First-principles data

Ti₂GeSi₃ (space group C2) was studied in MACE-MPA-0 (machine-learned potential), where its cell volume per atom equals 15 A^3/atom.
WVC (space group P3m1) was studied in DFT (r2SCAN), where its unit-cell parameter a equals 2.972 angstrom, its unit-cell edge length c equals 4.567 angstrom, its volumetric mass density equals 11.73 g/cm³, its nearest-neighbor distance averaged over all atoms equals 2.057 angstrom and its average distance from W to its 3 nearest neighbors equals 2.118 angstrom.
the (11-20) MoNbN₂ surface (space group P-6m2) (7.2 Å film) was studied in DFT-PBEsol, where its density of states within about 0.2 eV of the Fermi energy equals 0.498 states/eV per atom.
Within MACE-MPA-0 (machine-learned potential), a neutral zirconium-on-titanium antisite defect in Ti₂ZrN₃ (space group P-3m1) (24-atom cell, from the pure elements) is found to have a formation energy E_f of 0.5 eV.